bare cubic TaN(100), distorted, Si atom (in C3H9Si; bonded to 3 C, and to Ta of the surface) of reacted SiMe3Cl (split into C3H9Si (on Ta) and Cl (on Ta)), coverage 0.65 per nm² | RPBE ΔSCF on r2SCAN+rVV10 geometries (remark: not checked against measurements; the thin slab distorts; the surface is metastable, as it has a lower form; the slab is probably too thin, so it may be 0.4 eV off; other products may be lower) | BE(Si 2p3/2) + Φ(adsorbate-free surface) − BE(Si 2p3/2, Si bonded to 3 C and Cl in SiMe3Cl gas) -4.20 eV
gaseous Ge(vinyl)2⁻, doublet, anion of: divinylgermanium | ωB97X-D3(BJ) | center–ligand internuclear distance R(Ge–C) 1.983 Å | C–Ge–C angle 95 degrees